Relaxed structures from a DFT study of Mg on Hf's site near the interface of amorphous HfO2 on amorphous InGaZn4O7

They can include metastable forms and reference structures, such as a clean host or a free molecule. Learned potentials proposed many of the starting structures, and made any amorphous part.

A periodic cell (Ga11Hf39In11MgO157Zn44, charge +3, net moment 1 μB), relaxed in r2SCAN:
263
Lattice="11 0 0 0 11 0 0 0 26.5684" pbc="T T T"
O 4.381 8.607 0.13
O 10.928 7.1 0.551
O 2.931 6.475 0.663
In 1.436 2.503 0.823
O 9.681 9.475 0.886
O 6.675 8.924 1.006
Zn 0.125 10.773 1.029
Zn 7.319 7.084 1.158
O 6.161 5.526 1.341
Zn 5.97 1.763 1.408
O 1.86 9.959 1.412
O 1.277 4.462 1.463
Zn 2.851 8.352 1.468
O 5.186 10.959 1.486
In 7.971 10.473 1.625
O 10.842 1.558 2.001
Zn 4.408 6.019 1.988
Zn 3.311 0.061 2.088
Zn 10.153 7.911 2.194
O 7.795 1.434 2.283
O 2.624 1.844 2.44
O 5.376 3.206 2.513
O 8.868 4.118 2.683
Zn 6.9 4.329 2.725
Zn 5.45 9.19 2.66
Ga 9.294 2.357 2.773
O 8.399 7.26 2.778
O 4.209 7.777 2.885
Zn 1.446 5.166 3.212
O 3.445 5.393 3.605
O 0.096 6.513 3.633
O 7.038 9.975 3.598
Zn 0.979 1.835 3.693
In 3.721 3.206 3.721
O 10.249 9.175 3.909
O 4.042 10.516 3.929
In 9.019 5.721 4.129
Zn 5.801 0.287 4.411
O 1.705 3.517 4.42
O 9.961 1.872 4.503
O 7.055 4.882 4.617
O 2.184 8.353 4.553
Zn 8.221 8.766 4.564
Ga 3.586 7.003 4.654
Zn 10.17 10.942 4.722
Ga 0.4 7.954 4.761
O 5.022 2.075 5.014
O 1.305 0.306 5.062
Ga 2.764 10.027 5.123
Zn 6.375 3.362 5.516
O 8.255 7.194 5.673
O 5.053 7.393 5.703
Zn 1.045 4.694 5.907
O 10.042 4.97 5.853
Zn 9.572 3.074 6.104
Zn 6.511 6.147 6.115
O 8.881 10.362 6.072
O 2.403 6.104 6.229
O 6.011 10.866 6.387
Ga 1.189 1.372 6.616
O 0.086 7.924 6.566
O 7.777 2.423 6.715
Zn 4.685 1.337 6.779
Zn 5.365 8.99 6.755
O 3.322 9.518 6.842
Ga 7.707 0.509 6.922
O 0.47 3.018 6.921
O 5.341 4.51 6.88
In 9.454 6.574 7.337
O 2.857 1.155 7.368
Zn 10.225 9.574 7.356
Zn 3.701 5.307 7.496
Zn 1.99 7.675 7.537
O 0.059 0.347 7.664
O 7.598 5.559 7.98
In 6.572 3.688 8.446
O 6.349 8.362 8.371
Ga 2.68 10.486 8.415
O 5.222 2.048 8.521
O 7.723 0.292 8.735
Zn 0.625 3.889 8.731
O 10.661 5.566 8.738
O 9.399 8.411 8.736
O 3.482 6.926 8.837
O 1.449 9.136 8.772
O 2.595 4.182 8.888
Zn 3.305 2.394 9.212
Ga 0.223 0.947 9.415
Zn 4.63 8.378 9.458
Zn 5.784 0.545 9.577
In 6.728 6.497 9.639
O 4.205 10.281 9.558
O 2.036 0.799 9.78
In 7.73 9.371 9.802
O 10.679 2.608 9.853
O 5.339 4.923 10.038
In 10.948 8.951 10.261
Zn 8.297 1.386 10.412
O 7.361 3.137 10.419
O 10.118 10.88 10.376
In 3.286 5.54 10.451
Ga 10.298 5.918 10.484
O 8.433 6.136 10.889
O 6.034 8.057 10.897
O 0.578 7.13 11.002
O 6.922 0.008 11.075
O 4.009 2.147 11.073
In 3.31 0.041 11.441
Zn 5.559 3.369 11.371
O 8.956 8.886 11.518
Zn 8.447 4.268 11.627
O 10.446 4.559 11.735
Zn 10.819 2.624 11.836
O 1.611 9.814 11.889
O 2.322 4.614 12.11
O 3.708 6.946 12.093
Zn 2.039 7.952 12.115
O 9.101 1.603 12.277
Zn 9.435 10.64 12.25
Zn 2.688 2.679 12.476
Zn 8.263 7.398 12.525
Ga 5.128 8.04 12.609
O 4.685 9.885 12.61
Zn 6.418 10.826 12.92
O 1.019 1.783 13.062
Zn 0.642 5.38 13.121
O 5.206 4.063 13.174
O 3.708 1.022 13.476
O 6.513 7.093 13.451
Zn 1.044 10.894 13.546
O 8.221 4.114 13.568
Zn 3.544 5.123 13.609
O 6.561 1.638 13.761
Ga 8.303 2.276 13.833
O 1.333 7.201 13.753
O 9.492 6.688 13.87
O 10.217 10.04 13.944
Zn 6.539 5.139 13.986
Zn 10.659 8.149 14.264
O 7.148 9.629 14.307
O 3.044 3.139 14.393
Hf 4.891 2.335 14.727
O 0.03 4.319 14.657
O 4.473 8.325 14.677
Zn 4.072 10.347 14.656
O 2.104 9.979 14.942
Mg 1.212 2.803 15.086
O 9.293 1.483 15.17
Hf 9.371 5.213 15.257
Hf 2.557 7.814 15.312
O 3.131 5.878 15.371
Hf 8.702 10.355 15.389
Hf 6.56 7.863 15.526
O 7.302 5.927 15.637
O 4.775 0.724 16
O 5.191 3.856 16.022
O 0.566 8.168 16.095
O 8.527 8.385 16.128
O 8.233 3.767 16.213
O 0.916 1.24 16.328
O 7.51 0.494 16.566
O 1.983 3.535 16.877
O 10.149 10.186 16.862
Hf 1.274 10.26 16.901
O 5.349 6.561 16.991
O 5.877 9.107 16.999
Hf 3.48 4.806 17.087
O 9.852 5.965 17.103
O 2.901 8.76 17.109
Hf 8.762 2.084 17.156
Hf 6.653 4.737 17.361
Hf 10.148 7.917 17.519
Hf 5.815 0.074 17.662
O 2.151 0.647 18.116
O 10.247 3.398 18.121
Hf 4.459 7.942 18.158
O 10.159 0.905 18.297
Hf 1.027 2.364 18.308
O 7.28 2.844 18.301
O 2.98 6.281 18.4
O 4.924 4.286 18.497
O 0.495 9.227 18.609
O 7.709 5.851 18.766
O 8.794 8.568 18.945
O 7.425 0.205 19.03
O 4.68 9.883 18.953
O 5.104 1.502 19.209
Hf 9.585 5.083 19.204
O 2.288 3.773 19.345
O 0.183 6.697 19.255
Hf 9.242 10.519 19.601
O 5.595 7.393 19.817
Hf 4.186 3.249 20.066
Hf 1.806 5.64 20.12
Hf 7.183 1.983 20.267
Hf 7.635 7.578 20.27
O 0.62 1.958 20.404
O 8.619 3.625 20.401
Hf 1.087 8.803 20.426
O 2.384 10.34 20.559
Hf 4.367 10.968 20.565
O 8.956 1.127 20.788
O 10.928 4.633 20.76
O 2.67 7.551 20.753
O 8.927 6.316 21.016
O 10.822 10.318 21.024
O 5.9 3.393 21.116
O 3.355 1.669 21.181
O 3.606 5.042 21.214
O 8.315 9.474 21.283
O 6.167 0.5 21.436
Hf 10.045 2.717 21.505
Hf 4.676 7.303 21.659
Hf 1.567 0.774 21.776
O 4.702 9.398 21.868
O 10.943 7.911 22.036
O 6.695 7.926 22.147
O 1.377 5.854 22.345
Hf 10.199 5.855 22.525
O 7.848 2.478 22.741
O 5.787 5.838 22.665
Hf 6.599 9.974 22.662
Hf 9.922 9.767 22.843
O 10.843 1.16 22.92
O 1.763 3.183 22.932
Hf 6.521 3.998 22.97
O 1.505 9.684 22.974
Hf 2.954 4.649 23.146
O 10.312 3.883 23.191
O 3.582 7.205 23.373
Hf 1.558 7.658 23.419
O 4.622 3.442 23.623
O 8.265 5.367 23.601
O 8.299 10.784 23.561
O 2.401 0.916 23.741
O 8.877 8.13 23.737
Hf 7.087 7.044 24.085
O 5.72 0.566 24.237
Hf 0.54 2.452 24.462
O 10.987 6.694 24.491
O 6.066 8.861 24.493
Hf 7.759 1.394 24.628
Hf 4.022 1.818 24.765
O 10.736 9.665 24.776
Zn 9.123 4.043 24.885
O 2.472 5.616 24.881
O 7.109 3.453 25.043
Hf 1.804 10.396 24.982
O 9.518 2.098 25.127
O 2.163 8.393 25.234
O 5.593 6.084 25.274
Hf 3.893 7.122 25.482
O 2.433 2.852 25.574
O 0.002 4.066 25.724
Hf 9.841 8.069 25.652
O 3.646 0.015 25.765
O 0.791 0.869 26.01
O 8.107 7.101 25.956
Hf 5.532 10.165 26.02
O 7.285 0.294 26.318
O 5.189 2.591 26.342
Zn 5.902 4.42 26.296
Hf 1.079 5.631 26.405

A periodic cell (Ga11Hf39In11MgO157Zn44, charge +4), relaxed in r2SCAN:
263
Lattice="11 0 0 0 11 0 0 0 26.5684" pbc="T T T"
O 4.399 8.611 0.142
O 10.94 7.12 0.561
O 2.942 6.484 0.674
In 1.426 2.528 0.851
O 9.696 9.487 0.892
O 6.721 8.937 0.973
Zn 0.126 10.789 1.04
Zn 7.331 7.098 1.138
O 6.169 5.533 1.326
O 1.881 9.983 1.343
Zn 5.923 1.787 1.446
O 1.266 4.485 1.484
Zn 2.855 8.366 1.469
O 5.181 10.98 1.502
In 7.974 10.484 1.628
O 10.83 1.566 2.019
Zn 4.409 6.014 1.989
Zn 3.315 0.071 2.105
Zn 10.146 7.916 2.197
O 7.777 1.443 2.284
O 2.613 1.855 2.459
O 5.376 3.247 2.558
Zn 5.486 9.151 2.576
O 8.859 4.128 2.685
Zn 6.902 4.362 2.726
Ga 9.274 2.361 2.776
O 8.393 7.254 2.791
O 4.208 7.787 2.888
Zn 1.445 5.177 3.232
O 3.441 5.397 3.608
O 7.02 9.961 3.594
Zn 0.964 1.837 3.708
In 3.702 3.209 3.742
O 0.083 6.51 3.656
O 10.226 9.165 3.926
O 3.979 10.549 3.957
In 9.031 5.714 4.131
Zn 5.754 0.225 4.42
O 1.688 3.518 4.435
O 9.931 1.878 4.508
O 2.165 8.354 4.547
Zn 8.183 8.726 4.521
O 7.06 4.875 4.627
Ga 3.574 7.013 4.644
Zn 10.129 10.947 4.7
Ga 0.387 7.953 4.779
O 5.011 2.065 5.016
O 1.257 0.299 5.067
Ga 2.722 10.029 5.14
Zn 6.365 3.342 5.5
O 8.228 7.183 5.677
O 5.036 7.387 5.709
Zn 1.027 4.678 5.917
O 10.024 4.96 5.873
O 8.826 10.389 6.049
Zn 9.546 3.059 6.111
Zn 6.492 6.137 6.111
O 2.367 6.099 6.21
O 5.951 10.844 6.412
Ga 1.165 1.345 6.627
O 0.073 7.944 6.593
O 7.742 2.423 6.729
Zn 4.646 1.335 6.771
Zn 5.28 8.958 6.828
Ga 7.645 0.507 6.92
O 0.439 2.99 6.929
O 5.337 4.522 6.867
O 3.246 9.489 6.869
In 9.443 6.552 7.336
Zn 10.124 9.582 7.3
O 2.834 1.136 7.383
Zn 3.687 5.319 7.469
Zn 1.985 7.682 7.544
O 0.084 0.277 7.686
O 7.586 5.554 7.976
In 6.562 3.686 8.443
O 6.235 8.342 8.431
O 5.188 2.066 8.515
Ga 2.662 10.47 8.458
O 7.686 0.287 8.733
Zn 0.605 3.887 8.723
O 9.29 8.41 8.679
O 10.675 5.591 8.754
O 3.471 6.895 8.751
O 2.569 4.179 8.901
O 1.49 9.083 8.897
Zn 3.279 2.397 9.217
Ga 0.232 0.929 9.42
Zn 5.746 0.554 9.557
In 6.732 6.504 9.637
O 4.192 10.264 9.607
Zn 4.526 8.315 9.663
O 2.039 0.798 9.803
O 10.646 2.59 9.821
In 7.642 9.382 9.826
O 5.332 4.95 10.061
In 10.803 8.892 10.145
Zn 8.274 1.378 10.417
O 7.356 3.145 10.418
In 3.264 5.577 10.425
O 10.108 10.866 10.355
Ga 10.308 5.915 10.506
O 8.449 6.122 10.892
O 6.178 8.077 10.947
O 0.519 7.187 11.047
O 6.878 0.049 11.066
O 4.008 2.176 11.085
Zn 5.56 3.395 11.375
In 3.355 0.075 11.483
O 8.95 8.896 11.498
Zn 8.455 4.269 11.626
O 3.679 7.393 11.581
O 10.496 4.549 11.736
Zn 10.778 2.608 11.79
Zn 1.959 8.119 12.11
O 1.613 10.024 12.106
O 2.443 4.697 12.172
Zn 9.57 10.625 12.238
O 9.098 1.577 12.273
Zn 2.731 2.696 12.501
Zn 8.261 7.412 12.53
Ga 5.14 8.032 12.597
O 4.764 9.886 12.632
Zn 6.493 10.817 12.924
O 1.024 1.837 12.988
Zn 0.687 5.361 13.126
O 5.215 4.007 13.211
O 6.495 7.024 13.422
O 3.669 0.966 13.496
O 8.249 4.098 13.554
O 1.437 7.149 13.697
Zn 1.178 0.024 13.774
O 6.562 1.613 13.796
Ga 8.3 2.265 13.839
Zn 3.558 4.937 13.809
O 9.504 6.704 13.886
O 10.275 10.006 13.908
Zn 6.566 5.094 13.97
Zn 10.74 8.122 14.238
O 7.192 9.566 14.258
O 3.01 3.118 14.433
O 4.478 8.197 14.604
Zn 4.133 10.26 14.578
Hf 4.856 2.246 14.749
O 0.032 4.332 14.661
O 2.227 9.747 14.849
Mg 1.153 2.757 15.051
O 9.284 1.473 15.171
Hf 9.38 5.222 15.294
Hf 2.565 7.673 15.356
Hf 8.743 10.334 15.355
O 1.098 0.834 15.55
O 3.1 5.745 15.483
Hf 6.554 7.818 15.513
O 7.294 5.887 15.616
O 4.766 0.63 15.99
O 5.109 3.761 16.081
O 0.626 8 16.085
O 8.47 8.35 16.136
O 8.234 3.764 16.219
O 7.523 0.443 16.549
O 10.226 10.037 16.664
Hf 1.301 10.213 16.808
O 1.849 3.344 16.881
O 5.39 6.558 16.994
O 5.84 9.086 16.958
O 9.846 6.001 17.137
O 2.908 8.743 17.11
Hf 8.731 2.06 17.168
Hf 3.374 4.617 17.189
Hf 6.626 4.727 17.36
Hf 10.1 7.999 17.452
Hf 5.833 0.035 17.657
O 1.919 0.696 17.973
O 10.235 3.491 18.11
Hf 4.472 7.904 18.164
O 10.156 1.03 18.282
O 7.244 2.834 18.295
O 2.979 6.243 18.369
Hf 0.929 2.355 18.477
O 4.908 4.264 18.533
O 0.376 9.339 18.61
O 7.693 5.831 18.761
O 8.785 8.622 18.932
O 7.475 0.225 19.003
O 4.711 9.855 18.958
O 5.088 1.478 19.207
Hf 9.578 5.13 19.206
O 2.327 3.8 19.285
O 0.267 6.804 19.343
Hf 9.349 10.573 19.549
O 5.62 7.398 19.821
Hf 4.196 3.227 20.113
Hf 1.84 5.669 20.129
Hf 7.197 1.969 20.245
Hf 7.653 7.638 20.276
O 8.634 3.625 20.37
Hf 1.064 8.765 20.367
O 0.636 1.987 20.501
O 2.382 10.324 20.531
Hf 4.361 10.951 20.557
O 2.72 7.571 20.694
O 8.975 1.128 20.8
O 10.938 4.655 20.766
O 8.956 6.363 20.991
O 10.86 10.327 21.035
O 5.921 3.373 21.124
O 3.347 1.651 21.203
O 3.621 5.031 21.219
O 8.34 9.506 21.286
O 6.178 0.505 21.42
Hf 10.018 2.731 21.557
Hf 4.694 7.34 21.66
Hf 1.58 0.718 21.828
O 4.713 9.414 21.886
O 6.715 7.951 22.149
O 10.962 7.963 22.059
O 1.406 5.907 22.337
Hf 10.234 5.899 22.5
O 7.926 2.522 22.718
O 5.821 5.856 22.651
Hf 6.622 10.004 22.668
Hf 9.914 9.822 22.845
O 10.84 1.158 22.945
O 1.762 3.253 22.972
Hf 6.545 4.022 22.959
O 1.6 9.732 23.004
O 10.339 3.917 23.213
Hf 2.985 4.702 23.166
O 3.59 7.192 23.367
Hf 1.569 7.707 23.439
O 8.313 5.42 23.543
O 4.643 3.477 23.637
O 8.304 10.843 23.564
O 2.369 0.987 23.791
O 8.867 8.202 23.76
Hf 7.112 7.071 24.105
O 5.75 0.614 24.236
Hf 0.573 2.461 24.484
O 10.996 6.726 24.488
O 6.078 8.881 24.493
Hf 7.749 1.422 24.666
Hf 4.059 1.868 24.832
O 10.777 9.671 24.761
Zn 9.132 4.07 24.859
O 2.479 5.637 24.902
O 7.175 3.515 25
Hf 1.837 10.423 25.029
O 9.535 2.135 25.134
O 2.191 8.407 25.25
O 5.611 6.096 25.269
Hf 3.906 7.132 25.494
O 2.435 2.881 25.613
O 0.009 4.083 25.736
Hf 9.857 8.094 25.655
O 3.684 0.027 25.753
O 8.152 7.055 25.941
O 0.791 0.894 26.034
Hf 5.561 10.164 26.047
O 7.32 0.303 26.314
Zn 5.926 4.41 26.273
O 5.192 2.6 26.375
Hf 1.084 5.646 26.419

A periodic cell (Ga11Hf39In11MgO157Zn44), relaxed in r2SCAN:
263
Lattice="11 0 0 0 11 0 0 0 26.5684" pbc="T T T"
O 4.398 8.622 0.151
O 10.957 7.118 0.553
O 2.955 6.49 0.68
In 1.441 2.519 0.848
O 6.769 8.958 0.931
O 9.719 9.49 0.87
Zn 0.153 10.781 1.049
Zn 7.347 7.1 1.117
O 6.177 5.542 1.323
Zn 5.915 1.79 1.436
O 1.877 9.971 1.437
O 1.293 4.482 1.479
Zn 2.87 8.369 1.475
O 5.181 10.98 1.511
In 7.997 10.494 1.607
O 10.843 1.568 2.024
Zn 4.429 6.013 1.985
Zn 3.33 0.069 2.13
Zn 10.152 7.917 2.178
O 7.792 1.435 2.313
O 2.619 1.859 2.467
Zn 5.538 9.137 2.524
O 5.385 3.242 2.567
O 8.887 4.118 2.69
Zn 6.916 4.36 2.713
Ga 9.289 2.355 2.79
O 8.416 7.25 2.779
O 4.243 7.795 2.892
Zn 1.467 5.177 3.224
O 3.453 5.412 3.617
O 0.107 6.506 3.637
O 7.047 9.955 3.586
Zn 0.981 1.837 3.708
In 3.727 3.209 3.743
O 10.255 9.178 3.9
O 3.994 10.574 3.978
In 9.026 5.721 4.128
Zn 5.786 0.24 4.381
O 1.71 3.525 4.435
O 9.956 1.87 4.522
Zn 8.218 8.745 4.539
O 7.071 4.878 4.63
Ga 3.614 7.035 4.625
O 2.188 8.353 4.562
Ga 0.399 7.955 4.75
Zn 10.154 10.935 4.744
O 5.03 2.059 5.023
O 1.272 0.292 5.068
Ga 2.748 10.033 5.15
Zn 6.375 3.351 5.494
O 8.25 7.194 5.675
O 5.047 7.375 5.73
Zn 1.034 4.704 5.91
O 10.032 4.964 5.856
Zn 9.56 3.069 6.114
Zn 6.513 6.132 6.117
O 8.875 10.338 6.087
O 2.388 6.099 6.25
O 6.009 10.844 6.373
O 0.071 7.904 6.547
Ga 1.177 1.368 6.612
O 7.768 2.409 6.723
Zn 4.687 1.309 6.773
Zn 5.367 8.981 6.762
Ga 7.698 0.488 6.928
O 0.471 3.02 6.905
O 5.324 4.483 6.877
O 3.322 9.493 6.857
O 2.849 1.127 7.341
In 9.439 6.576 7.335
Zn 10.255 9.555 7.377
Zn 3.697 5.303 7.488
Zn 1.989 7.67 7.52
O 0.003 0.373 7.629
O 7.579 5.547 7.978
In 6.548 3.666 8.44
O 6.339 8.361 8.382
Ga 2.663 10.472 8.423
O 5.202 2.016 8.523
O 7.681 0.283 8.738
Zn 0.615 3.876 8.711
O 10.622 5.531 8.725
O 9.402 8.382 8.737
O 1.371 9.152 8.684
O 2.581 4.159 8.874
O 3.47 6.927 8.854
Zn 3.288 2.369 9.218
Ga 0.178 0.937 9.388
Zn 4.622 8.388 9.483
In 6.72 6.482 9.642
O 4.142 10.268 9.601
Zn 5.703 0.533 9.652
O 1.992 0.798 9.736
O 10.594 2.601 9.772
In 7.746 9.369 9.796
O 5.324 4.903 10.02
In 10.987 8.926 10.293
O 10.064 10.853 10.315
Zn 8.265 1.371 10.4
O 7.34 3.128 10.415
In 3.267 5.512 10.44
Ga 10.279 5.885 10.475
O 8.423 6.115 10.896
O 6.024 8.024 10.896
O 0.593 7.054 10.967
O 4.016 2.114 11.061
O 6.904 10.989 11.081
Zn 5.545 3.351 11.371
In 3.124 0.039 11.524
O 8.962 8.861 11.506
Zn 8.419 4.254 11.642
Zn 10.805 2.605 11.749
O 10.424 4.522 11.733
O 1.552 9.657 11.741
O 2.292 4.575 12.075
O 3.729 6.852 12.128
Zn 2.064 7.881 12.115
Zn 9.488 10.641 12.207
O 9.089 1.61 12.261
Zn 2.728 2.672 12.517
O 1.132 1.546 12.58
Zn 8.276 7.397 12.552
Ga 5.131 7.995 12.612
O 4.633 9.809 12.557
Zn 6.343 10.812 12.912
Zn 0.62 5.343 13.122
O 5.181 4.045 13.161
O 6.519 7.052 13.443
O 3.691 0.973 13.476
O 8.203 4.115 13.575
Zn 3.515 5.133 13.596
O 6.51 1.642 13.741
O 1.361 7.127 13.742
Ga 8.254 2.275 13.815
Zn 0.95 0.151 13.902
O 9.518 6.707 13.895
O 10.22 10.034 13.877
Zn 6.514 5.101 14.009
Zn 10.739 8.167 14.24
O 7.124 9.61 14.259
O 2.987 3.238 14.392
Zn 4.059 10.313 14.571
Hf 4.806 2.303 14.703
O 0.012 4.311 14.685
O 4.495 8.297 14.686
O 2.133 9.826 14.847
O 9.234 1.481 15.143
Mg 1.262 2.929 15.275
Hf 9.373 5.252 15.32
Hf 8.698 10.356 15.337
O 3.146 5.855 15.389
Hf 2.536 7.788 15.356
Hf 6.51 7.848 15.524
O 7.288 5.915 15.638
O 0.986 1.036 15.691
O 4.763 0.703 15.998
O 5.188 3.821 16.021
O 0.616 8.008 16.104
O 8.436 8.386 16.118
O 8.262 3.792 16.244
O 7.525 0.472 16.567
O 10.215 10.06 16.598
Hf 1.268 10.354 16.836
O 2.005 3.465 17.009
O 5.343 6.563 17.003
O 5.856 9.11 17.001
Hf 3.496 4.773 17.083
O 9.835 6.064 17.137
O 2.883 8.791 17.147
Hf 8.778 2.072 17.174
Hf 6.659 4.722 17.374
Hf 10.074 8.072 17.419
Hf 5.832 0.079 17.66
O 1.963 0.731 18.085
O 10.292 3.549 18.086
Hf 4.447 7.951 18.173
O 10.16 1.059 18.306
O 7.272 2.834 18.297
O 2.999 6.253 18.388
Hf 0.957 2.391 18.522
O 4.919 4.268 18.51
O 0.322 9.412 18.613
O 7.697 5.834 18.759
O 8.767 8.659 18.926
O 7.469 0.241 19.022
O 4.7 9.894 18.957
O 5.094 1.504 19.216
Hf 9.588 5.138 19.195
O 0.306 6.853 19.368
O 2.282 3.779 19.479
Hf 9.361 10.615 19.549
O 5.625 7.435 19.821
Hf 4.199 3.244 20.098
Hf 1.851 5.682 20.15
Hf 7.204 1.976 20.269
Hf 7.657 7.682 20.288
Hf 1.048 8.765 20.347
O 8.64 3.634 20.366
O 0.607 1.986 20.525
O 2.378 10.325 20.538
Hf 4.353 10.965 20.567
O 2.726 7.602 20.697
O 8.965 1.117 20.841
O 10.921 4.689 20.774
O 8.965 6.402 20.972
O 10.864 10.332 21.047
O 5.918 3.391 21.129
O 3.347 1.659 21.209
O 3.668 5.107 21.227
O 8.339 9.51 21.296
O 6.165 0.518 21.435
Hf 9.992 2.738 21.57
Hf 4.694 7.328 21.657
Hf 1.579 0.72 21.827
O 4.706 9.426 21.886
O 10.965 7.979 22.063
O 6.703 7.968 22.159
O 1.42 5.924 22.337
Hf 10.231 5.9 22.488
O 7.917 2.535 22.709
O 5.806 5.865 22.671
Hf 6.594 10.024 22.695
Hf 9.886 9.845 22.838
O 10.845 1.157 22.953
O 1.789 3.284 22.98
Hf 6.565 4.038 22.974
O 1.644 9.738 23.006
O 10.341 3.927 23.215
Hf 3.013 4.716 23.164
O 3.595 7.235 23.376
Hf 1.571 7.724 23.433
O 8.312 5.449 23.495
O 4.654 3.478 23.643
O 8.288 10.86 23.571
O 2.356 1.006 23.793
O 8.858 8.225 23.766
Hf 7.112 7.068 24.097
O 5.743 0.6 24.241
Hf 0.577 2.475 24.473
O 0.001 6.726 24.481
O 6.069 8.881 24.509
Hf 7.77 1.47 24.667
O 10.783 9.67 24.736
Hf 4.066 1.877 24.847
Zn 9.152 4.106 24.887
O 2.501 5.646 24.901
O 7.188 3.548 24.998
Hf 1.841 10.432 25.011
O 9.556 2.111 25.125
O 5.609 6.111 25.274
O 2.172 8.411 25.262
Hf 3.918 7.16 25.495
O 2.423 2.891 25.612
Hf 9.865 8.09 25.64
O 0.01 4.096 25.746
O 3.676 0.022 25.755
O 8.187 7.016 25.919
O 0.809 0.883 26.049
Hf 5.571 10.176 26.064
O 7.31 0.359 26.324
Zn 5.919 4.402 26.275
O 5.144 2.599 26.379
Hf 1.103 5.647 26.411
